{"formula": "MoTiCN", "sg": "#160", "xc": "PET-MAD-S 1.6 (machine-learned potential)", "lowest optical-branch frequency at the BZ center (negative for an imaginary mode) [cm⁻¹]": 155.1}
{"formula": "ordered Mg0.25Zn0.75Se", "sg": "#115", "xc": "PET-OMat-S (machine-learned potential)", "lowest optical-branch frequency at the BZ center (negative for an imaginary mode) [cm⁻¹]": 54.27}